First-principles data

revTPSS predicts that ordered Mg<sub>0.25</sub>Hg<sub>0.75</sub>Te (space group No. 215) has a formation energy per atom of -0.29 eV per atom.

optB86b-vdW gives Li2BaSbP (space group I4mm) (remark: doubtful: it includes the strain energy of another functional's geometry) a formation energy per atom of -0.84 eV per atom.

DFT (PBEsol) gives RaAlO<sub>6</sub>I (space group No. 149) a formation energy per atom of -1.86 eV per atom.

BEEF-vdW gives Cd<sub>3</sub>BeS<sub>2</sub>Te<sub>2</sub> (space group No. 160) a formation energy per atom of -0.52 eV per atom.

PBEsol+D3(BJ) predicts that K<sub>3</sub>AlGa<sub>2</sub>O<sub>6</sub> (space group No. 12) (remark: doubtful: it includes the strain energy of another functional's geometry) has a formation energy per atom of -2.27 eV per atom.

SCAN gives Sc<sub>2</sub>ZnO<sub>4</sub> (space group No. 160) (remark: doubtful: it includes the strain energy of another functional's geometry) a formation energy per atom of -3.17 eV per atom.

hybrid DFT (HSE06) predicts that AuInSSe (space group No. 24) (remark: doubtful: this method may have relaxed the cell to another structure than the given one) has a formation energy per atom of -0.38 eV per atom.

DFT (PBEsol) gives SrAu<sub>2</sub>InSn (space group No. 44) a formation energy per atom of -0.49 eV per atom.

PET-OMAD-S (machine-learned potential) predicts that LiGaSnS<sub>4</sub> (space group No. 82) has a formation energy per atom of -0.74 eV per atom.

MACE-MPA-0 (machine-learned potential) gives ZrTiPd (space group No. 129) a formation energy per atom of -0.46 eV per atom.

hybrid DFT (HSE06) predicts that ordered SrRhGe<sub>0.5</sub>Si<sub>0.5</sub> (space group No. 99) (remark: doubtful: it includes the strain energy of another functional's geometry) has a formation energy per atom of -0.86 eV per atom.

PET-OMAD-S (machine-learned potential) predicts that ordered Hf<sub>0.75</sub>Ti<sub>0.25</sub>RhAs (space group No. 215) has a formation energy per atom of -0.94 eV per atom.

r²SCAN+D3(BJ)-ATM gives InGa3BAs5 (space group Cm) a formation energy per atom of -0.26 eV per atom.

DFT (r2SCAN) predicts that Ti4RhAu (space group P4/mmm) has a formation energy per atom of -0.52 eV per atom.

hybrid DFT (HSE06) gives ordered Zr<sub>0.5</sub>Ti<sub>0.5</sub>Si (space group No. 11) a formation energy per atom of -0.90 eV per atom.

GAM predicts that WPtRh (space group No. 129) has a formation energy per atom of -0.02 eV per atom.

optB88-vdW predicts that Li<sub>2</sub>ScGaTe<sub>4</sub> (space group No. 82) (remark: doubtful: it includes the strain energy of another functional's geometry) has a formation energy per atom of -0.84 eV per atom.

PET-MAD-S 1.6 (machine-learned potential) predicts that Zr<sub>2</sub>PdBi<sub>3</sub> (space group No. 115) has a formation energy per atom of -0.40 eV per atom.

DFT (r2SCAN) predicts that Hf<sub>2</sub>ScCu<sub>3</sub>Al<sub>6</sub> (space group No. 12) has a formation energy per atom of -0.39 eV per atom.

DFT (r2SCAN) gives NaBeSb (space group No. 194) a formation energy per atom of -0.30 eV per atom.

DFT (PBEsol) gives stannite copper cadmium tin selenide a formation energy per atom of -0.34 eV per atom.

DFT (r2SCAN) predicts that ordered Sr<sub>2.5</sub>Ca<sub>0.5</sub>Ag<sub>2</sub>Hg (space group No. 12) has a formation energy per atom of -0.34 eV per atom.

DFT (PBEsol) gives Ti<sub>2</sub>BP (space group No. 194) a formation energy per atom of -0.89 eV per atom.

r²SCAN+rVV10 predicts that ScZn2SbS6 (space group R3) has a formation energy per atom of -0.90 eV per atom.